Computed values

Compound & Symmetry & Case & expt. & Method & Remark & Result \\
\hline
L12 Pt3Pr & Pm-3m & - & - & DFT (PBEsol) & - & net spin moment 0.37 μB per atom \\
B19 TiPt & Pmma & neutral Ti vacancy, 32-atom cell & - & DFT (r2SCAN) & - & mean density of states in a window of roughly ±0.4 eV centred on E_F 0.893 states/eV per atom \\
AgLiTe(110) & F-43m & thickness t = 9.2 Å & - & HSE06@PBE & - & electron affinity (EA) 2.83 eV \\
GeSiO4(010) & Cmmm & thickness t = 6.1 Å & - & DFT (PBEsol) & - & specific surface energy 0.89 J/m² \\
SrH2(111) & Fm-3m & thickness t = 10.2 Å & - & DFT-LDA & doubtful: it includes the strain energy of another functional's geometry & specific surface energy 0.42 J/m² \\
Ge2Sb2Te5 & Cm & - & Ge2Sb2Te5 (phase not stated): density = 6.15 g/cm³ (approximate) & DFT (PBEsol) & - & a-axis lattice constant 13.36 Å; unit-cell parameter b 6.010 Å; c 9.436 Å; mass per unit volume 6.333 g/cm3; average nearest-neighbor distance 2.849 Å; interaxial angle β in the conventional cell 134.7 degrees \\
SnRb2F6(10-10) & P-3m1 & thickness t = 5.4 Å & - & DFT (PBEsol) & - & electron affinity (EA) 1.73 eV \\
Sn2SeTe(11-20) & R-3m & thickness t = 8.7 Å & - & DFT (PBEsol) & - & average nearest-neighbor distance 2.823 Å; slab thickness between the outermost nuclei 6.643 Å; separation of the closest pair of atoms 2.772 Å \\
Pb2Si2Ge3C & Fmm2 & - & - & DFT (PBEsol) & doubtful: the cell and its end members may not have kept one structure & alloy formation enthalpy from the P-4m2 parent compounds PbSiGe2 and PbSiC2 75.52 meV/atom \\
orthorhombic NiGe(100) & Pnma & thickness t = 10.6 Å & - & DFT (PBEsol) & - & vacuum work function 4.69 eV \\
alpha-HgI2 & P42/nmc & sheet, 3 layers & - & r2SCAN+D3(BJ) & - & hole effective mass (harmonic mean over directions) 0.601 m₀ \\
Bi2Sb2Se3Te3 & Pm & - & - & r2SCAN+D3(BJ) & doubtful: it includes the strain energy of another functional's geometry & ΔE_f -0.27 eV atom⁻¹ \\
2H-SnS2 & P-3m1 & sheet, 1 layer & - & PET-MAD-S 1.6+D3(BJ) (machine-learned potential) & - & cleavage energy 0.29 J/m² \\
MoSeTe & P63mc & isolated sheet, 1-layer slab & - & DFT-LDA & - & ΔE_f -0.36 eV atom⁻¹ \\
Na3Cl2I & P-3m1 & Se substitutional on I (Se_I), 1/4 substitution & - & RPBE+D3 & doubtful & total spin moment per cell 1 μB \\
ScAl2GaO6 & R3 & - & - & hybrid DFT (HSE06) & - & calculated energy band gap 6.48 eV \\